{"formula": "monoclinic TcSrO₃(100) surface", "sg": "C2/m, no. 12", "case": "12.2 Å film", "xc": "DFT (LDA)", "computed Eg (direct) [eV]": 0.372}
{"formula": "AlPSiS", "case": "neutral Si monovacancy in a sheet, 48-atom cell, from the pure elements", "xc": "DFT-PBEsol", "defect formation enthalpy ΔHf [eV]": 1.70}
{"formula": "tetragonal InAu₅Mn", "sg": "P4/mmm, no. 123", "case": "Mg atom occupying an In lattice site, 1 in 4", "xc": "DFT (r2SCAN)", "DOS within ~0.4 eV of EF [states/eV per atom]": 0.372, "spin polarization around the Fermi energy [%]": -15.33, "total magnetization of the cell [μ_B]": 18.42, "highest spin magnetic moment among all atomic sites [μ_B]": 4.459}
{"formula": "tetragonal PtCo₂Rh", "sg": "P4/mmm, no. 123", "xc": "DFT-PBEsol", "DOS within ~0.4 eV of EF [states/eV per atom]": 1.383, "spin polarization around the Fermi energy [%]": -23.48, "highest spin magnetic moment among all atomic sites [μ_B]": 1.793}